Calculated properties

- ScB12 (space group Fm-3m), neutral B vacancy, B-rich: r²SCAN formation energy of the unrelaxed defect 3.95 eV
- RuAsTe (space group P2_1/c, #14), I_{Te} center, defect formation energy minimized over growth conditions: r2SCAN with HSE06 band edges (remark: further charges may be stable) energy of defect formation with the Fermi level at the gap centre 1.28 eV
- LaBi3Se6 (space group P2_1/m, #11), Mg_{La} center: HSE06 (+1/−1) level relative to the valence band maximum 0.44 eV, (+1/−1) level's depth below the conduction band minimum 1.14 eV
- CaMg3SiN4 (space group I41/a), Mg vacancy, site 16f at 0.02 0.09 0.06, in the growth that favours it most: r2SCAN with HSE06 band edges (remark: further charges may be stable) energy of defect formation with the Fermi level at the gap centre 2.69 eV
- AgGaGeS4 (space group I-4), Mg on Ga's site, in the growth that favours it most: r2SCAN with HSE06 band edges (remark: further charges may be stable) energy of defect formation with the Fermi level at the gap centre 0.39 eV
- Ni (space group Fm-3m, #225): r²SCAN Ni local moment 0.81 μB; vs expt.: ordered moment = 0.6 μB (fcc, for Ni, 0 K, neutron diffraction)
- RbCu2VS4 (space group Ama2), S vacancy, site 4b at 0.25 0.3 0.51: DD-RSH-CAM (remark: further charges may be stable) (+1/0) level relative to the valence band maximum 1.51 eV, (+1/0) level's depth below the conduction band minimum 1.56 eV
- corundum-type Mg4Nb2O9, (10-11) face, terminated by O (out of 3 O) over Mg (out of Mg2Nb), O (out of 3 O), 2 O (out of 3 O), MgNb (out of Mg2Nb), 2 O (out of 3 O) and Mg2Nb: r²SCAN occupied surface-state level above the bulk VBM 0.68 eV, isotropic part of the surface stress tensor (positive for tension) -0.4 N/m
- Cu2CdSnTe3S (space group I-42m), random alloy: HSE06 band gap to the lowest conduction band at (0.5, 0.5, 0) on the Brillouin zone boundary 0.89 eV
- β-Pb3(PO4)2 (space group R-3m, #166): r2SCAN+rVV10 E_form -2.10 eV per atom; vs expt.: Pb3(PO4)2 (C2/c): formation enthalpy = -620.3 kcal/mol (single crystal, 298 K)
- ferroelectric orthorhombic HfO2, Zr_{Hf}–Ta_{Hf} complex: PBE0 metastable (−1/−2) level relative to the valence band maximum 5.71 eV, metastable (−2/−3) level relative to the valence band maximum 5.62 eV
- Cr2O5 (space group Cmcm): r2SCAN+U+rVV10 calculated band gap 1.58 eV
- ordered Ga1.75Al0.25O3 (space group P-1, #2), (0 0 1) face, terminated by O over 2 Ga, O and 2 O, from the bulk band edges: r²SCAN conduction band minimum below the vacuum level 4.15 eV
- tetragonal Rh2MnSb, (1 0 1) face, terminated by half a layer of Sb over Rh: r²SCAN surface energy γ 1.61 J m⁻²
- AgCuHgGeS4 (space group I-4, #82), Vac_{Cu} center: HSE06 (0/−1) level relative to the valence band maximum 0.04 eV, (0/−1) level's depth below the conduction band minimum 0.99 eV
- Zr6NiGa2 (space group P-62m, #189), (11-20) face, terminated by 2 Zr over NiGa2: r²SCAN work function 3.46 eV